Cs3VO4 (space group Imm2)
functional: HSE06 hybrid DFT
calculated minimum direct energy gap: 4.978 eV

ordered CdS₀.₅Se₀.₅ (space group I4₁/amd), -1.5% (001) biaxial strain
functional: HISS
calculated minimum direct energy gap: 2.000 eV
E(ε) − E(0): 4.447 meV per atom
⟨σ∥⟩ (tension positive): -2.297 GPa

CdHg2ZnTe4 (space group R3m)
functional: HSE06 hybrid DFT
calculated minimum direct energy gap: 0.576 eV

SiC (space group P4₂/mnm), +1.6% (001) biaxial strain
functional: GFN1-xTB (tight binding)
calculated minimum direct energy gap: 3.428 eV
lab value: unstrained SiC (3C, F-43m): smallest direct gap 6.0 eV (298 K)

SrMgTe₂ (space group R3̄m), lattice parameters set to CaMgTe₂ values
functional: r2SCAN meta-GGA
calculated minimum direct energy gap: 3.021 eV

ordered YAl₀.₅In₀.₅Br₄ (space group P1̄), lattice parameters set to Y₂AlInI₈ values
functional: GW (G0W0@r²SCAN)
calculated minimum direct energy gap: 4.270 eV

Cs2LiBiBr6 (space group Fm-3m)
functional: HSE06 hybrid DFT
calculated minimum direct energy gap: 4.120 eV

ordered In₀.₂₅Ga₀.₂₅Al₀.₅N (space group I4̄2m)
functional: HSE06 hybrid DFT
calculated minimum direct energy gap: 3.137 eV